Computed values

1. SeZn (F-43m), (111) CTB, rotational twin, 2% biaxial compressive strain in-plane: LDA on r2SCAN geometries −eΔφ across the fault, going toward the cation face (φ = electrostatic potential) -0.007 eV
2. AlN (F-43m), intrinsic stacking fault on (111): HSE06 on r2SCAN geometries −eΔφ across the fault, going toward the cation face (φ = electrostatic potential) 0.497 eV
3. ZnTe (F-43m), inclusion of four hexagonally stacked layers on (111), both faces together: PBEsol on r2SCAN geometries −eΔφ across the fault, going toward the cation face (φ = electrostatic potential) -0.044 eV
4. CdS (P6_3mc), growth-type intrinsic stacking fault (I1) on (0001), 3% out-of-plane compression, with work against the resulting constant stress counted in the energy: PBEsol on r2SCAN geometries −eΔφ across the fault, going toward the cation face (φ = electrostatic potential) -0.049 eV
5. BN (F-43m), (111) ISF, in-plane biaxial strain of +2% (positive = tensile): PBEsol on r2SCAN geometries −eΔφ across the fault, going toward the cation face (φ = electrostatic potential) 0.113 eV
6. SZn (F-43m), (111) ISF, in-plane biaxial strain of +2% (positive = tensile): LDA on r2SCAN geometries −eΔφ across the fault, going toward the cation face (φ = electrostatic potential) 0.032 eV
7. CdTe (F-43m), (111) ISF, εzz = +3% (z ∥ plane normal), enthalpy at the corresponding fixed σzz: LDA on r2SCAN geometries −eΔφ across the fault, going toward the cation face (φ = electrostatic potential) -0.002 eV